Simulation summary

TiOF [#92] / r²SCAN+U / Curie temp.: 27 K / T_ord (mean field): 50 K / paramagnetic Curie–Weiss temperature: 50 K / magnon energy bandwidth: 63 meV / spin wave stiffness parameter Dsw: 22 meV Å² / exchange stiffness A: 0.25 pJ/m; vs measured: TiOF (rutile, P42/mnm): Curie-Weiss temperature = -77 K
NaCuIrBr6 [P-31c] / DFT (r2SCAN) / Curie temp.: 48 K / T_ord (mean field): 60 K / paramagnetic Curie–Weiss temperature: 60 K / magnon energy bandwidth: 41 meV